Simulation summary

alpha-quartz GeO2, yttrium replacing germanium neighboring fluorine replacing oxygen (Y_Ge–F_O), charge state -1, total spin 1/2, approximate point group C1 | DFT-HSE06 (remark: this charge is never the stable one) | N↑ − N↓ summed over all F atoms: 0.13 electrons | N↑ − N↓ summed over all Ge atoms: 0.49 electrons | N↑ − N↓ summed over all O atoms: 0.34 electrons | N↑ − N↓ summed over all Y atoms: 0.04 electrons
monoclinic ZrO2, fluorine interstitial defect neighboring fluorine replacing oxygen (F_i–F_O), defect charge +1, S = 1/2, O position (3 × Zr, d_avg = 2.09 Å), ~C1 point symmetry | DD-PBE0 on HSE06 geometries | N↑ − N↓ summed over all F atoms: 0.13 electrons | N↑ − N↓ summed over all O atoms: 0.90 electrons | N↑ − N↓ summed over all Zr atoms: -0.03 electrons
bixbyite In2O3 [Ia-3], Hf on In's site next to interstitial F, charge +1, spin 1/2, on the In site with 6 O at a mean 2.19 Å, about C1 symmetry | r²SCAN on HSE06 geometries (remark: a lower, rearranged state exists) | N↑ − N↓ summed over all F atoms: 0.08 electrons | N↑ − N↓ summed over all Hf atoms: -0.01 electrons | N↑ − N↓ summed over all In atoms: -0.01 electrons | N↑ − N↓ summed over all O atoms: 0.95 electrons
hexagonal GaN, fluorine interstitial defect neighboring zinc replacing gallium (F_i–Zn_Ga), net charge -1, electron spin 1/2, roughly Cs local symmetry | DD-PBE0 on HSE06 geometries | N↑ − N↓ summed over all F atoms: 0.07 electrons | N↑ − N↓ summed over all Ga atoms: -0.01 electrons | N↑ − N↓ summed over all N atoms: 0.93 electrons | N↑ − N↓ summed over all Zn atoms: 0.00 electrons